Simulation summary

AgGe2Te3 in C2/c, +2% biaxial strain in the (010) plane, other dimensions held | DFT-r2SCAN | density of states within about 0.4 eV of the Fermi level 0.454 states/eV per atom | energy relative to the unstrained cell 7.549 meV/atom | mean in-plane stress, positive in tension 2.321 GPa